First-principles data

[SCAN] ordered Sn0.25Si0.75 (Pm): mean density of states in a window of roughly ±0.4 eV centred on EF = 0.106 states/eV per atom
[r²SCAN+SOC] NbTaCAs (P6_3mc), point defect Ti_{Ta}, 1 in 8: mean density of states in a window of roughly ±0.4 eV centred on EF = 0.312 states/eV per atom
[HSE] NiCuAl3 (R3m): mean density of states in a window of roughly ±0.4 eV centred on EF = 0.278 states/eV per atom
[r²SCAN] ScRhAu2 intermetallic (P4/mmm), point defect W_{Sc}, 1 in 8: mean density of states in a window of roughly ±0.4 eV centred on EF = 0.414 states/eV per atom
[r²SCAN] barium strontium magnesium oxide Ba2SrMgO (P4/mmm), point defect Ca_{Ba}, 1 in 12: mean density of states in a window of roughly ±0.4 eV centred on EF = 0.728 states/eV per atom
[GGA-PBEsol] SrAu11Cu intermetallic (P-1), neutral point defect V_{Au} (next to 12 Au, 1 Cu and 1 Sr), 26-atom cell (remark: doubtful): mean density of states in a window of roughly ±0.4 eV centred on EF = 0.258 states/eV per atom
[r²SCAN+SOC] YHfPt6 intermetallic (P4/mmm), neutral point defect V_{Pt} (next to 8 Pt and 4 Y), 32-atom cell: mean density of states in a window of roughly ±0.4 eV centred on EF = 0.481 states/eV per atom
[r²SCAN+D3(BJ)-ATM+SOC] AlB2-type YB2 (P6/mmm), Na substituting for Y, 1 in 8: mean density of states in a window of roughly ±0.4 eV centred on EF = 0.248 states/eV per atom
[r²SCAN+D3(BJ)] HfTiVS4Te2 (Cm): mean density of states in a window of roughly ±0.4 eV centred on EF = 0.333 states/eV per atom, near-EF spin polarization = 45.52 %, maximum local spin moment = 1.711 Bohr magnetons, mixing enthalpy with respect to C2/m Hf2VS4Te2 and C2/m Ti2VS4Te2 = 4.958 meV atom⁻¹
[GGA-PBEsol] Ag2ClF2 (Fddd): mean density of states in a window of roughly ±0.4 eV centred on EF = 0.502 states/eV per atom
[r²SCAN+rVV10] zirconium nickel phosphide ZrNi4P2 (P4_2/mnm): mean density of states in a window of roughly ±0.4 eV centred on EF = 0.673 states/eV per atom
[GGA-PBEsol] francium niobium fluoride Fr2NbF6 (P-3m1): mean density of states in a window of roughly ±0.4 eV centred on EF = 0.920 states/eV per atom
[HSE] Ta2MoRh9 (P4/mmm), neutral Mo vacancy, 48-atom cell: mean density of states in a window of roughly ±0.4 eV centred on EF = 0.424 states/eV per atom
[r²SCAN+D3(BJ)] yttrium palladium zinc germanide YPdZnGe2 (I-4m2), point defect Al_{Ge}, 1 in 10: mean density of states in a window of roughly ±0.4 eV centred on EF = 0.214 states/eV per atom
[DFT-LDA] AgCuMgGeO4 (I-4): mean density of states in a window of roughly ±0.4 eV centred on EF = 0.660 states/eV per atom
[rev-vdW-DF2] L12 Pt3Sn (Pm-3m), Sb substituting for Sn, 1 in 8: mean density of states in a window of roughly ±0.4 eV centred on EF = 0.383 states/eV per atom
[r²SCAN+SOC] Au4In7Bi (P-43m), Cd substituting for In (site 1 of 3), 1 in 14: mean density of states in a window of roughly ±0.4 eV centred on EF = 0.330 states/eV per atom
[r²SCAN+SOC] strontium palladium rhodium germanide SrPdRhGe2 (P4/nmm), neutral point defect Ge_{Rh}, 30-atom cell: mean density of states in a window of roughly ±0.4 eV centred on EF = 0.429 states/eV per atom
[r²SCAN+SOC] lanthanum silver copper germanide La2AgCu4Ge3 (P-4m2), neutral point defect Ge_{Cu} (site 2 of 3), 30-atom cell: mean density of states in a window of roughly ±0.4 eV centred on EF = 0.406 states/eV per atom
[OFR2] TaCoRu intermetallic (Imma): mean density of states in a window of roughly ±0.4 eV centred on EF = 1.297 states/eV per atom
[GGA-PBEsol] Ti3Ir2Pd (P4/mmm), neutral Pd-on-Ir antisite, 24-atom cell: mean density of states in a window of roughly ±0.4 eV centred on EF = 1.049 states/eV per atom
[GGA-PBEsol] Fe2PtPd intermetallic (P2/m), point defect Mo_{Fe} (site 1 of 3), 1 in 16 (remark: doubtful): mean density of states in a window of roughly ±0.4 eV centred on EF = 0.772 states/eV per atom, near-EF spin polarization = -37.49 %, net spin magnetisation per cell = 46.9 Bohr magnetons, maximum local spin moment = 2.978 Bohr magnetons
[r²SCAN] Nb4InC2P (P-6m2), Cl substituting for P, 1 in 4: mean density of states in a window of roughly ±0.4 eV centred on EF = 0.411 states/eV per atom
[MS-PBEl] AlNb4C3 MAX phase: mean density of states in a window of roughly ±0.4 eV centred on EF = 0.305 states/eV per atom